DFT results

low-density a-InGaZnO4 (ρ = 4.75 g/cm³), Zn atom (bonded to 5 O; 2.57 Å from the defect) at interstitial H (charge +1; as a hydroxyl; nearest metals In at 2.5 Å, In at 2.5 Å, Zn at 2.6 Å, In at 2.7 Å and In at 2.7 Å) by r2SCAN (remark: such values missed their lab check; a learned potential made the glass) => electric quadrupole interaction constant C_Q(⁶⁷Zn) 21.4 MHz, EFG asymmetry parameter η 0.79
amorphous In-Zn oxide (In:Zn = 1:1), Zn atom (bonded to 4 O; 3.84 Å from the defect) at interstitial H (charge -1; as H on metal; nearest metals In at 2.0 Å, In at 2.0 Å, Zn at 2.8 Å, In at 2.9 Å and In at 3.8 Å) by r2SCAN (remark: such values missed their lab check; a learned potential made the glass; usually not the lowest form at this charge) => electric quadrupole interaction constant C_Q(⁶⁷Zn) -23.1 MHz, EFG asymmetry parameter η 0.79
amorphous In-Zn oxide (In:Zn = 1:3), Zn atom (bonded to 4 O at 1.94 to 2.05 Å), defect-free, quenched sample 4 by HSE06 on r2SCAN geometries (remark: such values missed their lab check; a learned potential made the glass) => electric quadrupole interaction constant C_Q(⁶⁷Zn) 22.2 MHz
amorphous In-Ga-Zn oxide (In:Ga:Zn = 1:1:2), Zn atom (bonded to 4 O at 1.94 to 2.04 Å), defect-free, quenched sample 3 by r2SCAN with semicore states (remark: such values missed their lab check; a learned potential made the glass) => electric quadrupole interaction constant C_Q(⁶⁷Zn) -14.0 MHz
amorphous In-Ga-Zn oxide (In:Ga:Zn = 4:1:1), Zn atom (bonded to 4 O at 1.94 to 2.08 Å), defect-free, quenched sample 3 by r2SCAN (remark: such values missed their lab check; a learned potential made the glass) => electric quadrupole interaction constant C_Q(⁶⁷Zn) 14.5 MHz, EFG asymmetry parameter η 0.87
amorphous oxide with a metal composition of In:Ga:Zn = 3:1:2, Zn atom (bonded to 4 O at 1.95 to 2.10 Å), pristine structure from quench run 3 by r2SCAN (remark: such values missed their lab check; a learned potential made the glass) => electric quadrupole interaction constant C_Q(⁶⁷Zn) 27.9 MHz, EFG asymmetry parameter η 0.37
amorphous oxide with a metal composition of In:Ga:Zn = 4:2:3, Zn atom (bonded to 5 O; 3.69 Å from the defect) at an O vacancy (charge 0; the missing O was bonded to 4 In; nearest metals In at 2.2 Å, In at 2.2 Å, In at 2.4 Å, In at 2.4 Å and In at 3.1 Å) by HSE06 on r2SCAN geometries (remark: such values missed their lab check; a learned potential made the glass) => electric quadrupole interaction constant C_Q(⁶⁷Zn) 18.5 MHz
amorphous Ga-Zn oxide (Ga:Zn = 1:1), Zn atom (neighbours O at 1.95, 2.05 and 2.15 Å; H at 1.56 Å; nearest metal Ga at 3.05 Å; 1.56 Å from the defect) at an O vacancy holding two H (charge 0; as two H on metals; the missing O was bonded to 2 Ga and 2 Zn; nearest metals Ga at 1.9 Å, Zn at 2.3 Å, Zn at 2.7 Å, Zn at 3.0 Å and Ga at 3.0 Å) by LAK on r2SCAN geometries (remark: such values missed their lab check; a learned potential made the glass) => electric quadrupole interaction constant C_Q(⁶⁷Zn) 31.0 MHz, EFG asymmetry parameter η 0.76
amorphous In-Ga-Zn oxide (In:Ga:Zn = 1:1:4), Zn atom (bonded to 4 O; to 5 O without the defect; 2.07 Å from the defect) at an O vacancy holding one H (charge -1; as H on metal; the missing O was bonded to 1 Ga and 2 Zn; nearest metals Zn at 1.6 Å, Zn at 1.7 Å, Zn at 2.1 Å, Zn at 2.2 Å and Zn at 3.3 Å) by r2SCAN (remark: such values missed their lab check; a learned potential made the glass; it may ionize in a larger cell; metals trap two of the electrons, and in HSE06 such forms are almost never as stable as charge +1; includes a lasting rearrangement of the glass) => electric quadrupole interaction constant C_Q(⁶⁷Zn) 33.3 MHz, EFG asymmetry parameter η 0.63
In-Zn-O in the amorphous phase (In:Zn at. ratio 1:2), Zn atom (bonded to 4 O; 3.79 Å from the defect) at interstitial H (charge -1; as H on metal; nearest metals Zn at 1.7 Å, Zn at 1.7 Å, Zn at 1.8 Å, Zn at 2.8 Å and In at 3.2 Å) by r2SCAN (remark: such values missed their lab check; a learned potential made the glass; it may ionize in a larger cell; usually not the lowest form at this charge; the sign means little, as η is near 1) => electric quadrupole interaction constant C_Q(⁶⁷Zn) 19.4 MHz, EFG asymmetry parameter η 0.93
amorphous oxide with a metal composition of In:Ga:Zn = 2:1:2, Zn atom (bonded to 4 O at 1.88 to 2.17 Å), pristine structure from quench run 1 by r2SCAN with semicore states (remark: such values missed their lab check; a learned potential made the glass) => electric quadrupole interaction constant C_Q(⁶⁷Zn) -28.0 MHz
Ga-Zn-O in the amorphous phase (Ga:Zn at. ratio 1:2), Zn atom (bonded to 4 O; 2.94 Å from the defect) at an O vacancy holding one H (charge -1; as H on metal; the missing O was bonded to 1 Ga and 3 Zn; nearest metals Zn at 1.5 Å, Zn at 1.6 Å, Zn at 1.8 Å, Zn at 2.0 Å and Zn at 3.3 Å) by LAK on r2SCAN geometries (remark: such values missed their lab check; a learned potential made the glass; metals trap two of the electrons, and in HSE06 such forms are almost never as stable as charge +1) => electric quadrupole interaction constant C_Q(⁶⁷Zn) 27.4 MHz